Calculated properties

crystal & space group & system & functional & result \\
\hline
Cd1 Mn1 Se2 & #6 & +3% biaxial strain in the (100) plane, other dimensions held & r²SCAN & magnetic moment per atom 0.00 Bohr magnetons per atom \\
Mo1 Se1 Te1 & #186 & +0.8% biaxial strain in the (0001) plane & PBEsol0 & computed VBM–CBM gap 1.63 eV \\